TaWMo2N4 [P-3m1] (at 6 GPa) was studied in PBEsol+DMFT, where its largest paramagnetic-state d-shell local moment at long times equals 0.075 Bohr magnetons, its maximum short-time (τ = 0) d-shell moment equals 1.673 Bohr magnetons and its mass enhancement factor equals 1.048. TiAg2MgS4 [I-42m] was studied in vdW-DF3-opt1, where its V/N equals 22.2 Å³/atom. Within PBEsol, In2CaGe2 [C2/m] is found to have a density of states within about 0.4 eV of the Fermi energy of 0.173 states/eV per atom. PbCdSSe [R3m] was studied in PET-MAD-S 1.6 (machine-learned potential), where its bulk elastic modulus equals 61 GPa.